According to r2SCAN on HSE06 geometries, the hafnium self-interstitial (Hf_i) in baddeleyite-type HfO2 (charge -1, spin 1/2, about C1 symmetry, nucleus: Hf with 7 O at 2.12 to 2.28 Å and 1 Hf at 2.65 Å, 2.65 Å from the atom with the most spin) (remark: hardly checked against measurements for such a metal; the orbital term is left out, and may be large; the isotropic part lacks core polarization) has an A_iso(¹⁷⁷Hf) of 74.6 MHz and a ¹⁷⁷Hf anisotropic hyperfine parameter b (A∥ = a + 2b) of 10.3 MHz.

At the DD-PBE0 on HSE06 geometries level, an oxygen vacancy defect (Vac_O) in zircon-type HfSiO4 (charge -1, spin 1/2, about Cs symmetry, nucleus: Hf with 7 O at 2.11 to 2.26 Å, 3.36 Å from the atom with the most spin) (remark: hardly checked against measurements for such a metal; this charge is never the stable one; the orbital term is left out, and may be large; the isotropic part lacks core polarization) shows an A_iso(¹⁷⁷Hf) of 70.2 MHz and a ¹⁷⁷Hf anisotropic hyperfine parameter b (A∥ = a + 2b) of 8.68 MHz.